First-principles data

crystal & method & result \\
\hline
a (10-13) grain boundary in Ru with C in hole 1 & r2SCAN meta-GGA & average segregation energy per defect -1.16 eV; grain-boundary energy γ_GB -0.0400 J m-2; excess volume per unit area 0.273 angstrom; grain boundary specific resistivity 0.386 fΩ m² \\
a (21-30) grain boundary in Ru with S in hole 1 & r2SCAN meta-GGA & average segregation energy per defect -2.77 eV; grain-boundary energy γ_GB 0.42 J m-2; excess volume per unit area 0.578 angstrom; grain boundary specific resistivity 0.871 fΩ m² \\
Σ11(113) rhodium grain boundary with hydrogen segregated to interstices 1 and 2 & r2SCAN meta-GGA & average segregation energy per defect -0.14 eV; grain-boundary energy γ_GB 0.12 J m-2; excess volume per unit area 0.392 angstrom; grain boundary specific resistivity 0.31 fΩ m² \\
Σ3(112) grain boundary in Mo with O at interstitial site 1 & LDA (VASP, on a learned potential's structure, mesh ang: 32) & average segregation energy per defect -1.68 eV; grain-boundary energy γ_GB -1.59 J m-2 \\
a Σ11(113) grain boundary in Ir with H in hole 1 & r2SCAN meta-GGA & average segregation energy per defect -0.42 eV; grain-boundary energy γ_GB 0.0500 J m-2; excess volume per unit area 0.268 angstrom; grain boundary specific resistivity 0.329 fΩ m² \\
C-segregated Σ13(510) molybdenum grain boundary (interstitial position 1) & r²SCAN (our DFT code, on a learned potential's structure, grain ang: 16, mesh ang: 32, relaxed ang: 10) & average segregation energy per defect -2.31 eV; grain-boundary energy γ_GB 0.5 J m-2 \\
a Σ5(310) grain boundary in Ir with Cl for its roomy atom & r²SCAN (our DFT code, on a learned potential's structure, mesh ang: 24, spin orbit: True) & average segregation energy per defect -2.52 eV \\
Σ11(332) GB in Mo with interstitial S at site 1 & r²SCAN (our DFT code, on a learned potential's structure, mesh ang: 32) & average segregation energy per defect -2.47 eV \\
Σ13(510) grain boundary in Mo with a vacancy at the tight site & PET-MAD (a learned potential) & average segregation energy per defect -2.64 eV; grain-boundary energy γ_GB 1.68 J m-2; excess volume per unit area 0.153 angstrom \\
a Σ13(510) grain boundary in Cu, second form, with its tight atom taken out & r²SCAN (VASP, on a learned potential's structure, cutoff ev: 450, grain ang: 12.5, mesh ang: 32, relaxed ang: 9) & average segregation energy per defect -1.40 eV; grain-boundary energy γ_GB 0.962 J m-2 \\
Σ27(115) grain boundary in Cu with substitutional O at the loose site (3-fold supercell) & r²SCAN (our DFT code, on a learned potential's structure, coarse mesh) & average segregation energy per defect -0.17 eV \\
Σ = 9 (114) CSL boundary in copper containing an interstitial S atom at site 1 and C in place of the loosely packed host atom & r2SCAN meta-GGA & average segregation energy per defect -0.15 eV; grain-boundary energy γ_GB 0.56 J m-2; excess volume per unit area 0.934 angstrom; grain boundary specific resistivity 0.813 fΩ m² \\